Computed values

The reaction [C6H5N]H* + Mo(NtBu)2(NMe2)2 → [C6H5N]Mo(NtBu)2(NMe2)* + HNMe2 (Mo(NtBu)2(NMe2)2 = bis(tert-butylimido)bis(dimethylamido)molybdenum) at a full inhibitor layer of aniline (bound by aniline → C6H6N* + ½ H2; 2.6 per nm²) on bare Mo(110) surface (supercell area of 1.54 nm²) was studied in optB88-vdW//r2SCAN+rVV10 (remark: not checked against measurements; from a constrained structure, not a true saddle), where its transition-state energy relative to the separated reactants equals 0.66 eV and its reaction barrier from the adsorbed state equals 1.74 eV.
Within r2SCAN on r2SCAN+rVV10 geometries, the reaction La-O + NH3 → La-NH2 + H-O of one molecule with one La-O bond in amorphous LaAlO3 (at one 2.79 Å bond picked for a low transition state, with the attacked La bonded to 6 O, and the leaving O to 4 La at angles of 87°, 127° and 130° to the bond) (remark: barely checked against measurements; a learned potential made the glass; other bonds change too; probably about 0.2 eV too low, to judge by coupled cluster on molecules; the search is unsure in glasses with a metal; the attacked bond doesn't fully break) is found to have a transition-state energy relative to the gas-phase molecule and pristine glass of -0.16 eV and an activation energy relative to the molecule's lowest-energy state next to the bond of 0.44 eV.
The reaction [C4H9S]* + Ru(cymene)(chd) → [C4H9S]Ru(cymene)* + chd (Ru(cymene)(chd) = (1,3-cyclohexadiene)(p-cymene)ruthenium) at a full inhibitor layer of butanethiol (bound by BuSH → C4H9S* + ½ H2; 5.7 per nm²) on bare Ru(0001) (1.57 nm² cell) was studied in optB88-vdW//r2SCAN+rVV10 (remark: not checked against measurements; from a constrained structure, not a true saddle), where its transition-state energy relative to the separated reactants equals 7.35 eV and its reaction barrier from the adsorbed state equals 8.24 eV.
The reaction Ru(tmm)(CO)3 → Ru(tmm)(CO)2* + CO (Ru(tmm)(CO)3 = tricarbonyl(trimethylenemethane)ruthenium) at a full inhibitor layer of aniline (bound by aniline + OH* → C6H6N* + H2O; 4.2 per nm²) on amorphous HfO<sub>2</sub> with 6.7×10¹⁴ OH/cm² (supercell area of 1.19 nm²) was studied in optB88-vdW//r2SCAN+rVV10 (remark: not checked against measurements; a surface atom is drawn up, over an unknown barrier; from a constrained structure, not a true saddle; one patch of a glass that a learned potential made), where its transition-state energy relative to the separated reactants equals 2.71 eV, its reaction barrier from the adsorbed state equals 3.33 eV and its ΔE<sub>TS</sub> = E<sub>TS</sub>(with inhibitor) − E<sub>TS</sub>(without inhibitor), best site on each surface equals 2.13 eV.
The reaction N-H* + Ru(PhEt)(Et-chd) → N-Ru(Et-chd)(PhEt·H)* (Ru(PhEt)(Et-chd) = (1-ethyl-1,4-cyclohexadiene)(ethylbenzene)ruthenium) at a full inhibitor layer of acetic acid (bound by AcOH + NH2* → C2H3O2* + NH3; 4.3 per nm²), less one molecule per cell, on amorphous Si3N4 with 4.3 NH2 and 4.3 NH per nm² (1.16 nm² cell) was studied in optB88-vdW//r2SCAN+rVV10 (remark: not checked against measurements; a spectator ligand has slipped on or left its metal; an unconfirmed saddle; its edge-sharing tetrahedra may be unusually reactive; one patch of a glass that a learned potential made; the slab has a lower form), where its transition-state energy relative to the separated reactants equals 1.33 eV and its ΔE<sub>TS</sub> = E<sub>TS</sub>(with inhibitor) − E<sub>TS</sub>(without inhibitor), best site on each surface equals 0.61 eV.
The reaction [C2H3O2]* + Ru(tmm)(CO)3 → [C2H3O2]Ru(tmm)(CO)2* + CO (Ru(tmm)(CO)3 = tricarbonyl(trimethylenemethane)ruthenium) at a full inhibitor layer of acetic acid (bound by AcOH → C2H3O2* + ½ H2; 6.8 per nm²), less one molecule per cell, on bare Co(0001) (1.47 nm² cell) was studied in r2SCAN+rVV10 (remark: not checked against measurements; from a constrained structure, not a true saddle; the true top may be higher), where its transition-state energy relative to the separated reactants equals 1.50 eV and its reaction barrier from the adsorbed state equals 2.00 eV.
Within HSE06-D3(BJ)//r2SCAN+rVV10, the reaction O-[C5H13O2Si]* + HfI4 → O-HfI3* + [C5H13O2Si]I at a full inhibitor layer of trimethoxy(propyl)silane (bound by Si(nPr)(OMe)3 + H* → SiC5H13O2* + CH4O; 2.8 per nm²), less one molecule per cell, on amorphous SiO<sub>2</sub> with 4.1×10¹⁴ OH/cm² (supercell area of 1.45 nm²) (remark: not checked against measurements; one patch of a glass that a learned potential made; the slab has a lower form) is found to have a transition-state energy relative to the separated reactants of 0.63 eV, a reaction barrier from the adsorbed state of 2.17 eV, a ΔE, separated reactants → adsorbed products of -0.54 eV and an overall energy change of reaction from isolated reactants to isolated products of 0.27 eV.
The reaction [C6H5N]H* + Hf(NMe2)4 → [C6H5N]Hf(NMe2)3* + HNMe2 (Hf(NMe2)4 = tetrakis(dimethylamido)hafnium) at a full inhibitor layer of aniline (bound by aniline + OH* → C6H6N* + H2O; 2.7 per nm²), less one molecule per cell, on amorphous TiO<sub>2</sub> with 4.1×10¹⁴ OH/cm² (supercell area of 1.46 nm²) was studied in r2SCAN+rVV10 (remark: not checked against measurements; one patch of a glass that a learned potential made), where its transition-state energy relative to the separated reactants equals -0.57 eV, its reaction barrier from the adsorbed state equals 1.70 eV, its ΔE, separated reactants → adsorbed products equals -1.36 eV and its overall energy change of reaction from isolated reactants to isolated products equals -0.83 eV.
Within r2SCAN+rVV10, the reaction Ru(tmm)(CO)3 → Ru(tmm)(CO)2* + CO* (Ru(tmm)(CO)3 = tricarbonyl(trimethylenemethane)ruthenium) at a full inhibitor layer of benzenethiol (bound by PhSH → C6H5S* + ½ H2; 5.4 per nm²) on bare Cu(111) surface (supercell area of 1.48 nm²) (remark: not checked against measurements; a surface atom is drawn up, over an unknown barrier; from a constrained structure, not a true saddle) is found to have a transition-state energy relative to the separated reactants of 2.84 eV, a reaction barrier from the adsorbed state of 3.24 eV and a ΔE<sub>TS</sub> = E<sub>TS</sub>(with inhibitor) − E<sub>TS</sub>(without inhibitor), best site on each surface of 3.60 eV.
The reaction Ta(NtBu)(NMe2)3 → Ta(NtBu)(NMe2)2* + NMe2* (Ta(NtBu)(NMe2)3 = (tert-butylimido)tris(dimethylamido)tantalum) at a full inhibitor layer of butanethiol (bound by BuSH → C4H9* + S* + ½ H2; 2.7 per nm²) on bare W(110) surface (supercell area of 1.48 nm²) was studied in optB88-vdW//r2SCAN+rVV10 (remark: not checked against measurements; the inhibitors move aside, over an unknown barrier), where its transition-state energy relative to the separated reactants equals -0.12 eV, its reaction barrier from the adsorbed state equals 1.04 eV, its ΔE<sub>TS</sub> = E<sub>TS</sub>(with inhibitor) − E<sub>TS</sub>(without inhibitor), best site on each surface equals 3.59 eV and its ΔE, separated reactants → adsorbed products equals -0.90 eV.
The reaction Si-F + H2O → Si-OH + HF of one molecule with one Si-F bond in fluorosilicate glass (SiOF) with 7% F (modelled as Si36F8O68) (at one 1.58 Å bond picked as typical, with the attacked Si bonded to F at 1.58, O at 1.60, O at 1.62 and O at 1.62 Å, and the leaving F to 1 Si) was studied in rev-vdW-DF2 on r2SCAN+rVV10 geometries (remark: barely checked against measurements; the glass is a bond-switching model; probably about 0.2 eV too low, to judge by coupled cluster on molecules), where its transition-state energy relative to the gas-phase molecule and pristine glass equals 0.91 eV and its activation energy relative to the molecule's lowest-energy state next to the bond equals 1.30 eV.
The reaction Ru(tmm)(CO)3 → Ru(tmm)(CO)2* + CO (Ru(tmm)(CO)3 = tricarbonyl(trimethylenemethane)ruthenium) at a full inhibitor layer of (dimethylamino)trimethylsilane (bound by SiMe3(NMe2) + H* → SiC3H9* + C2H7N; 2.5 per nm²) on amorphous Si<sub>2</sub>N<sub>2</sub>O (1.7 NH<sub>2</sub>/nm², 3.4 OH/nm², 3.4 NH/nm²) (supercell area of 1.18 nm²) was studied in optB88-vdW//r2SCAN+rVV10 (remark: not checked against measurements; a spectator ligand has slipped on or left its metal; from a constrained structure, not a true saddle; its edge-sharing tetrahedra may be unusually reactive; one patch of a glass that a learned potential made; the slab has a lower form), where its transition-state energy relative to the separated reactants equals 2.06 eV, its reaction barrier from the adsorbed state equals 2.67 eV and its ΔE<sub>TS</sub> = E<sub>TS</sub>(with inhibitor) − E<sub>TS</sub>(without inhibitor), best site on each surface equals 1.33 eV.